Calculations on the Mg_Si–S_O complex in α-quartz silicon(IV) oxide (space group P3_221, no. 154) (charge +2, atom: O with 1 S at 1.60 Å and 1 Si at 1.72 Å, 1.5 Å from the defect) with r2SCAN ΔSCF (remark: such values missed their lab check) yield a core-level O 1s binding-energy shift (relative to the perfect crystal) of 2.75 eV, an initial-state part of the O 1s shift (relative to the perfect crystal) of 3.50 eV and a final-state (screening) part of the O 1s shift (relative to the perfect crystal) of -0.75 eV.